amorphous Ga-Zn oxide (Ga:Zn = 5:1), O atom (bonded to 3 Ga; 3.83 Å from the defect) at interstitial H (charge +1; as a hydroxyl; nearest metals Ga at 2.3 Å, Zn at 2.4 Å, Zn at 2.8 Å, Ga at 3.0 Å and Ga at 3.3 Å) by DFT (r2SCAN) (remark: not checked against measurements; a learned potential made the glass; without the cell's charged background, about 0.2 eV higher per unit of positive charge; with the core hole its sign may differ) => initial-state oxygen 1s core-electron binding energy minus its mean value in the film without defects 0.12 eV, O 1s binding energy shift in the initial-state approximation, relative to the same atom without the defect 0.06 eV
amorphous Ga-Zn oxide (Ga:Zn = 1:2), O atom (bonded to 1 Ga and 3 Zn; 3.94 Å from the defect) at an O vacancy holding one H (charge +1; as H on metal; the missing O was bonded to 1 Ga and 3 Zn; nearest metals Ga at 1.8 Å, Zn at 2.3 Å, Zn at 2.4 Å, Zn at 2.5 Å and Zn at 3.6 Å) by DFT (r2SCAN) (remark: not checked against measurements; a learned potential made the glass; without the cell's charged background, about 0.2 eV higher per unit of positive charge; with the core hole its sign may differ) => initial-state oxygen 1s core-electron binding energy minus its mean value in the film without defects 0.30 eV, O 1s binding energy shift in the initial-state approximation, relative to the same atom without the defect -0.06 eV
In-Ga-O in the amorphous phase (In:Ga at. ratio 2:1), O atom (bonded to 3 In and 1 Ga; 3.18 Å from the defect) at an O vacancy (charge +2; the missing O was bonded to 4 In; nearest metals In at 2.2 Å, In at 2.4 Å, In at 2.6 Å, In at 2.7 Å and In at 3.5 Å) by DFT (r2SCAN) (remark: not checked against measurements; a learned potential made the glass; without the cell's charged background, about 0.2 eV higher per unit of positive charge; with the core hole its sign may differ) => initial-state oxygen 1s core-electron binding energy minus its mean value in the film without defects -0.10 eV, O 1s binding energy shift in the initial-state approximation, relative to the same atom without the defect 0.18 eV
Ga-Zn-O in the amorphous phase (Ga:Zn at. ratio 2:1), O atom (bonded to 1 Ga and 3 Zn; 3.20 Å from the defect) at interstitial H (charge +1; as a hydroxyl; nearest metals Zn at 2.4 Å, Zn at 2.5 Å, Ga at 2.6 Å, Zn at 2.7 Å and Ga at 3.0 Å) by DFT (r2SCAN) (remark: not checked against measurements; a learned potential made the glass; includes a lasting rearrangement of the glass; without the cell's charged background, about 0.2 eV higher per unit of positive charge; with the core hole its sign may differ) => initial-state oxygen 1s core-electron binding energy minus its mean value in the film without defects 0.43 eV, O 1s binding energy shift in the initial-state approximation, relative to the same atom without the defect -0.12 eV
amorphous Ga2O3, O atom (bonded to 3 Ga; 2.92 Å from the defect) at an O vacancy holding two H (charge 0; as two H on metals; the missing O was bonded to 3 Ga; nearest metals Ga at 1.7 Å, Ga at 2.1 Å, Ga at 2.9 Å, Ga at 3.2 Å and Ga at 3.5 Å) by DFT (r2SCAN) (remark: not checked against measurements; a learned potential made the glass; with the core hole its sign may differ) => initial-state oxygen 1s core-electron binding energy minus its mean value in the film without defects 0.41 eV, O 1s binding energy shift in the initial-state approximation, relative to the same atom without the defect 0.04 eV
InGaZnO4 in a low-density amorphous state at 5.24 g/cm³, O atom (bonded to 1 In and 2 Zn; 2.15 Å from the defect) at interstitial H (charge +1; as a hydroxyl; nearest metals Zn at 2.5 Å, In at 2.7 Å, Zn at 3.0 Å, Zn at 3.1 Å and Ga at 3.4 Å) by DFT (r2SCAN) (remark: not checked against measurements; a learned potential made the glass; includes a lasting rearrangement of the glass; without the cell's charged background, about 0.2 eV higher per unit of positive charge; with the core hole its sign may differ) => initial-state oxygen 1s core-electron binding energy minus its mean value in the film without defects -0.51 eV, O 1s binding energy shift in the initial-state approximation, relative to the same atom without the defect 0.43 eV
In-Ga-O in the amorphous phase (In:Ga at. ratio 1:5), O atom (bonded to 2 In and 2 Ga; 2.31 Å from the defect) at interstitial H (charge +1; as a hydroxyl; nearest metals Ga at 2.5 Å, In at 2.6 Å, Ga at 2.6 Å, In at 2.6 Å and Ga at 2.7 Å) by DFT (r2SCAN) (remark: not checked against measurements; a learned potential made the glass; without the cell's charged background, about 0.2 eV higher per unit of positive charge; with the core hole its sign may differ) => initial-state oxygen 1s core-electron binding energy minus its mean value in the film without defects -0.01 eV, O 1s binding energy shift in the initial-state approximation, relative to the same atom without the defect -0.03 eV
amorphous phase of In-Ga-Zn-O with 2:3:1 cation stoichiometry, O atom (bonded to 2 Ga and 1 Zn; 3.17 Å from the defect) at an O vacancy with one H 4.2 Å away (charge -1; as H on metal; the missing O was bonded to 2 In and 2 Ga; the metals nearest to the vacant site are In at 1.6 Å, Zn at 1.8 Å, Ga at 1.9 Å, Ga at 3.1 Å and Ga at 3.6 Å) by DFT (r2SCAN) (remark: not checked against measurements; a learned potential made the glass; it may ionize in a larger cell; metals trap two of the electrons, and in HSE06 such forms are almost never as stable as charge +1; without the cell's charged background, about 0.2 eV higher per unit of positive charge; with the core hole its sign may differ) => initial-state oxygen 1s core-electron binding energy minus its mean value in the film without defects -0.21 eV, O 1s binding energy shift in the initial-state approximation, relative to the same atom without the defect -0.23 eV
amorphous phase of In-Ga-Zn-O with 5:1:6 cation stoichiometry, O atom (bonded to 2 In, 1 Ga and 1 Zn; 2.37 Å from the defect) at interstitial H (charge +1; as a hydroxyl; nearest metals In at 2.6 Å, In at 2.7 Å, In at 2.7 Å, Zn at 2.9 Å and Ga at 2.9 Å) by DFT (r2SCAN) (remark: not checked against measurements; a learned potential made the glass; includes a lasting rearrangement of the glass; without the cell's charged background, about 0.2 eV higher per unit of positive charge; with the core hole its sign may differ) => initial-state oxygen 1s core-electron binding energy minus its mean value in the film without defects 0.47 eV, O 1s binding energy shift in the initial-state approximation, relative to the same atom without the defect 0.08 eV
amorphous Ga-Zn oxide (Ga:Zn = 1:1), O atom (bonded to 2 Ga and 2 Zn; 3.98 Å from the defect) at an O vacancy holding two H (charge +2; as one H on metal and a hydroxyl; the missing O was bonded to 2 Ga and 1 Zn; nearest metals Ga at 1.5 Å, Zn at 2.4 Å, Ga at 2.5 Å, Zn at 3.1 Å and Zn at 3.3 Å) by DFT (r2SCAN) (remark: not checked against measurements; a learned potential made the glass; without the cell's charged background, about 0.2 eV higher per unit of positive charge; with the core hole its sign may differ) => initial-state oxygen 1s core-electron binding energy minus its mean value in the film without defects -0.36 eV, O 1s binding energy shift in the initial-state approximation, relative to the same atom without the defect 0.00 eV
amorphous In-Ga-Zn oxide (In:Ga:Zn = 1:2:1), O atom (bonded to 2 In, 1 Ga and 1 Zn; 3.21 Å from the defect) at an O vacancy with one H 3.9 Å away (charge -1; as H on metal; the missing O was bonded to 2 Ga and 1 Zn; the metals nearest to the vacant site are Ga at 1.3 Å, Ga at 2.1 Å, In at 2.1 Å, Ga at 3.3 Å and Ga at 3.4 Å) by DFT (r2SCAN) (remark: not checked against measurements; a learned potential made the glass; metals trap two of the electrons, and in HSE06 such forms are almost never as stable as charge +1; without the cell's charged background, about 0.2 eV higher per unit of positive charge; with the core hole its sign may differ) => initial-state oxygen 1s core-electron binding energy minus its mean value in the film without defects -0.01 eV, O 1s binding energy shift in the initial-state approximation, relative to the same atom without the defect 0.05 eV
amorphous In-Zn oxide (In:Zn = 1:1), O atom (bonded to 2 In and 2 Zn; to 2 In and 1 Zn without the defect; 2.70 Å from the defect) at an O vacancy with one H 2.2 Å away (charge -1; as H on metal; the missing O was bonded to 2 In and 1 Zn; the metals nearest to the vacant site are Zn at 1.7 Å, In at 1.7 Å, In at 1.9 Å, Zn at 3.1 Å and Zn at 3.5 Å) by DFT (r2SCAN) (remark: not checked against measurements; a learned potential made the glass; it may ionize in a larger cell; metals trap two of the electrons, and in HSE06 such forms are almost never as stable as charge +1; without the cell's charged background, about 0.2 eV higher per unit of positive charge; with the core hole its sign may differ) => initial-state oxygen 1s core-electron binding energy minus its mean value in the film without defects -0.33 eV, O 1s binding energy shift in the initial-state approximation, relative to the same atom without the defect 0.07 eV
amorphous phase of In-Ga-Zn-O with 5:1:3 cation stoichiometry, O atom (bonded to 2 In and 2 Zn; 3.72 Å from the defect) at an O vacancy (charge +2; the missing O was bonded to 2 In and 2 Zn; nearest metals In at 2.1 Å, Zn at 2.4 Å, In at 2.6 Å, Zn at 2.8 Å and Zn at 2.8 Å) by DFT (r2SCAN) (remark: not checked against measurements; a learned potential made the glass; includes a lasting rearrangement of the glass; without the cell's charged background, about 0.2 eV higher per unit of positive charge; with the core hole its sign may differ) => initial-state oxygen 1s core-electron binding energy minus its mean value in the film without defects 0.32 eV, O 1s binding energy shift in the initial-state approximation, relative to the same atom without the defect 0.19 eV
amorphous phase of In-Ga-Zn-O with 2:1:3 cation stoichiometry, O atom (bonded to 1 In and 3 Zn; 3.92 Å from the defect) at interstitial H (charge +1; as a hydroxyl; nearest metals Zn at 2.3 Å, Ga at 2.5 Å, Ga at 2.6 Å, In at 2.6 Å and In at 2.9 Å) by DFT (r2SCAN) (remark: not checked against measurements; a learned potential made the glass; without the cell's charged background, about 0.2 eV higher per unit of positive charge; with the core hole its sign may differ) => initial-state oxygen 1s core-electron binding energy minus its mean value in the film without defects -0.24 eV, O 1s binding energy shift in the initial-state approximation, relative to the same atom without the defect 0.01 eV
In-Zn-O in the amorphous phase (In:Zn at. ratio 5:1), O atom (bonded to 3 In; 3.75 Å from the defect) at interstitial H (charge -1; as H on metal; nearest metals In at 1.8 Å, In at 2.1 Å, In at 2.8 Å, In at 3.1 Å and In at 3.2 Å) by DFT (r2SCAN) (remark: not checked against measurements; a learned potential made the glass; usually not the lowest form at this charge; without the cell's charged background, about 0.2 eV higher per unit of positive charge; with the core hole its sign may differ) => initial-state oxygen 1s core-electron binding energy minus its mean value in the film without defects 0.09 eV, O 1s binding energy shift in the initial-state approximation, relative to the same atom without the defect -0.04 eV
amorphous phase of In-Ga-Zn-O with 3:1:1 cation stoichiometry, O atom (bonded to 1 In, 1 Ga and 1 Zn; 3.74 Å from the defect) at an O vacancy with one H 2.7 Å away (charge -1; as H on metal; the missing O was bonded to 2 In and 1 Ga; the metals nearest to the vacant site are In at 1.5 Å, Ga at 1.7 Å, In at 2.9 Å, Zn at 3.2 Å and In at 3.3 Å) by DFT (r2SCAN) (remark: not checked against measurements; a learned potential made the glass; metals trap two of the electrons, and in HSE06 such forms are almost never as stable as charge +1; includes a lasting rearrangement of the glass; without the cell's charged background, about 0.2 eV higher per unit of positive charge; with the core hole its sign may differ) => initial-state oxygen 1s core-electron binding energy minus its mean value in the film without defects -0.09 eV, O 1s binding energy shift in the initial-state approximation, relative to the same atom without the defect -0.10 eV
amorphous In-Ga-Zn oxide (In:Ga:Zn = 1:4:1), O atom (bonded to 3 Ga; 1.79 Å from the defect) at an O vacancy (charge 0; the missing O was bonded to 3 Ga; nearest metals Ga at 1.4 Å, Ga at 1.7 Å, Ga at 2.0 Å, Ga at 3.3 Å and Ga at 3.7 Å) by DFT (r2SCAN) (remark: not checked against measurements; a learned potential made the glass; includes a lasting rearrangement of the glass; with the core hole its sign may differ) => initial-state oxygen 1s core-electron binding energy minus its mean value in the film without defects 0.27 eV, O 1s binding energy shift in the initial-state approximation, relative to the same atom without the defect 0.51 eV
amorphous phase of In-Ga-Zn-O with 3:2:1 cation stoichiometry, O atom (bonded to 1 In, 1 Ga and 1 Zn; 3.40 Å from the defect) at an O vacancy holding two H (charge +2; as one H on metal and a hydroxyl; the missing O was bonded to 1 In, 1 Ga and 1 Zn; nearest metals Zn at 1.9 Å, Ga at 1.9 Å, In at 2.3 Å, Ga at 3.3 Å and In at 3.7 Å) by DFT (r2SCAN) (remark: not checked against measurements; a learned potential made the glass; without the cell's charged background, about 0.2 eV higher per unit of positive charge; with the core hole its sign may differ) => initial-state oxygen 1s core-electron binding energy minus its mean value in the film without defects 0.32 eV, O 1s binding energy shift in the initial-state approximation, relative to the same atom without the defect -0.08 eV
In-Zn-O in the amorphous phase (In:Zn at. ratio 1:5), O atom (bonded to 4 Zn; 3.62 Å from the defect) at interstitial H (charge -1; as a hydroxyl; nearest metals Zn at 2.4 Å, Zn at 2.4 Å, Zn at 2.7 Å, Zn at 2.7 Å and Zn at 3.0 Å) by DFT (r2SCAN) (remark: not checked against measurements; a learned potential made the glass; it may ionize in a larger cell; metals trap two of the electrons, and in HSE06 such forms are almost never as stable as charge +1; includes a lasting rearrangement of the glass; without the cell's charged background, about 0.2 eV higher per unit of positive charge; with the core hole its sign may differ) => initial-state oxygen 1s core-electron binding energy minus its mean value in the film without defects 0.49 eV, O 1s binding energy shift in the initial-state approximation, relative to the same atom without the defect 0.04 eV
In-Ga-O in the amorphous phase (In:Ga at. ratio 1:2), O atom (bonded to 1 In and 2 Ga; 3.83 Å from the defect) at interstitial H (charge -1; as a hydroxyl; nearest metals Ga at 2.5 Å, Ga at 2.6 Å, In at 2.6 Å, Ga at 2.8 Å and In at 2.8 Å) by DFT (r2SCAN) (remark: not checked against measurements; a learned potential made the glass; metals trap two of the electrons, and in HSE06 such forms are almost never as stable as charge +1; includes a lasting rearrangement of the glass; without the cell's charged background, about 0.2 eV higher per unit of positive charge; with the core hole its sign may differ) => initial-state oxygen 1s core-electron binding energy minus its mean value in the film without defects 0.22 eV, O 1s binding energy shift in the initial-state approximation, relative to the same atom without the defect 0.01 eV
amorphous phase of In-Ga-Zn-O with 10:1:1 cation stoichiometry, O atom (bonded to 2 In and 1 Ga; 1.98 Å from the defect) at interstitial H (charge +1; as a hydroxyl; nearest metals In at 2.6 Å, Ga at 2.7 Å, In at 2.7 Å, In at 3.3 Å and In at 3.4 Å) by DFT (r2SCAN) (remark: not checked against measurements; a learned potential made the glass; includes a lasting rearrangement of the glass; without the cell's charged background, about 0.2 eV higher per unit of positive charge; with the core hole its sign may differ) => initial-state oxygen 1s core-electron binding energy minus its mean value in the film without defects 0.39 eV, O 1s binding energy shift in the initial-state approximation, relative to the same atom without the defect 0.28 eV
Ga-Zn-O in the amorphous phase (Ga:Zn at. ratio 1:5), O atom (bonded to 1 Ga and 3 Zn; 2.61 Å from the defect) at an O vacancy (charge +2; the missing O was bonded to 5 Zn; nearest metals Zn at 2.3 Å, Zn at 2.3 Å, Zn at 2.4 Å, Zn at 2.6 Å and Zn at 2.7 Å) by DFT (r2SCAN) (remark: not checked against measurements; a learned potential made the glass; includes a lasting rearrangement of the glass; without the cell's charged background, about 0.2 eV higher per unit of positive charge; with the core hole its sign may differ) => initial-state oxygen 1s core-electron binding energy minus its mean value in the film without defects 0.45 eV, O 1s binding energy shift in the initial-state approximation, relative to the same atom without the defect 0.04 eV
amorphous phase of In-Ga-Zn-O with 1:1:2 cation stoichiometry, O atom (bonded to 2 In and 2 Zn; 2.97 Å from the defect) at an O vacancy holding one H (charge -1; as H on metal; the missing O was bonded to 1 In, 1 Ga and 2 Zn; nearest metals In at 1.7 Å, Zn at 2.1 Å, Zn at 2.2 Å, Ga at 2.6 Å and Ga at 3.5 Å) by DFT (r2SCAN) (remark: not checked against measurements; a learned potential made the glass; metals trap two of the electrons, and in HSE06 such forms are almost never as stable as charge +1; without the cell's charged background, about 0.2 eV higher per unit of positive charge; with the core hole its sign may differ) => initial-state oxygen 1s core-electron binding energy minus its mean value in the film without defects 0.48 eV, O 1s binding energy shift in the initial-state approximation, relative to the same atom without the defect -0.02 eV
In-Zn-O in the amorphous phase (In:Zn at. ratio 1:2), interstitial H (charge -1) by DFT (r2SCAN) (remark: not checked against measurements; a learned potential made the glass; without the cell's charged background, about 0.2 eV higher per unit of positive charge; with the core hole its sign may differ; some sites may ionize in a larger cell; some sites aren't minima in HSE06; some sites include a lasting rearrangement of the glass; most sites probably have a lower form) => mean of 28 per-site averages of the initial-state O 1s XPS binding energy shift for oxygen within 4 Å of the defect, with respect to the same atoms in its absence -0.11 eV, initial-state O 1s BE shift (avg. over O within 4 Å of the defect vs. same atoms without it, min. of 28 sites) -0.29 eV, highest of 28 per-site averages of the initial-state O 1s XPS binding energy shift for oxygen within 4 Å of the defect, with respect to the same atoms in its absence 0.05 eV
In-Ga-O in the amorphous phase (In:Ga at. ratio 1:1), O atom (bonded to 2 In and 1 Ga; 3.95 Å from the defect) at interstitial H (charge +1; as a hydroxyl; nearest metals Ga at 2.4 Å, In at 2.6 Å, In at 2.6 Å, In at 2.7 Å and In at 2.9 Å) by DFT (r2SCAN) (remark: not checked against measurements; a learned potential made the glass; without the cell's charged background, about 0.2 eV higher per unit of positive charge; with the core hole its sign may differ) => initial-state oxygen 1s core-electron binding energy minus its mean value in the film without defects -0.58 eV, O 1s binding energy shift in the initial-state approximation, relative to the same atom without the defect 0.15 eV
amorphous phase of In-Ga-Zn-O with 2:1:2 cation stoichiometry, O atom (bonded to 2 In, 1 Ga and 1 Zn; 3.84 Å from the defect) at an O vacancy holding one H (charge -1; as H on metal; the missing O was bonded to 1 In, 1 Ga and 1 Zn; nearest metals Ga at 1.8 Å, Zn at 1.9 Å, Zn at 2.5 Å, In at 2.7 Å and Ga at 3.6 Å) by DFT (r2SCAN) (remark: not checked against measurements; a learned potential made the glass; it may ionize in a larger cell; metals trap two of the electrons, and in HSE06 such forms are almost never as stable as charge +1; without the cell's charged background, about 0.2 eV higher per unit of positive charge; with the core hole its sign may differ) => initial-state oxygen 1s core-electron binding energy minus its mean value in the film without defects 0.23 eV, O 1s binding energy shift in the initial-state approximation, relative to the same atom without the defect -0.19 eV
amorphous phase of In-Ga-Zn-O with 1:3:2 cation stoichiometry, O atom (bonded to 1 Ga and 2 Zn; 3.16 Å from the defect) at an O vacancy holding one H (charge -1; as H on metal; the missing O was bonded to 2 Ga and 1 Zn; nearest metals Ga at 1.6 Å, Zn at 1.7 Å, Ga at 1.9 Å, Ga at 2.9 Å and Zn at 3.4 Å) by DFT (r2SCAN) (remark: not checked against measurements; a learned potential made the glass; it may ionize in a larger cell; metals trap two of the electrons, and in HSE06 such forms are almost never as stable as charge +1; without the cell's charged background, about 0.2 eV higher per unit of positive charge; with the core hole its sign may differ) => initial-state oxygen 1s core-electron binding energy minus its mean value in the film without defects -0.41 eV, O 1s binding energy shift in the initial-state approximation, relative to the same atom without the defect -0.13 eV
In-Zn-O in the amorphous phase (In:Zn at. ratio 2:1), O atom (bonded to 3 In; 2.93 Å from the defect) at an O vacancy (charge 0; the missing O was bonded to 3 In; nearest metals In at 1.6 Å, In at 2.0 Å, In at 2.4 Å, Zn at 3.1 Å and In at 3.5 Å) by DFT (r2SCAN) (remark: not checked against measurements; a learned potential made the glass; with the core hole its sign may differ) => initial-state oxygen 1s core-electron binding energy minus its mean value in the film without defects 0.32 eV, O 1s binding energy shift in the initial-state approximation, relative to the same atom without the defect 0.21 eV
amorphous phase of In-Ga-Zn-O with 1:3:6 cation stoichiometry, O atom (bonded to 2 Ga and 2 Zn; 2.84 Å from the defect) at interstitial H (charge -1; as a hydroxyl; nearest metals Zn at 2.4 Å, Ga at 2.4 Å, Ga at 2.6 Å, Ga at 2.8 Å and Zn at 3.1 Å) by DFT (r2SCAN) (remark: not checked against measurements; a learned potential made the glass; metals trap two of the electrons, and in HSE06 such forms are almost never as stable as charge +1; without the cell's charged background, about 0.2 eV higher per unit of positive charge; with the core hole its sign may differ) => initial-state oxygen 1s core-electron binding energy minus its mean value in the film without defects 0.72 eV, O 1s binding energy shift in the initial-state approximation, relative to the same atom without the defect -0.11 eV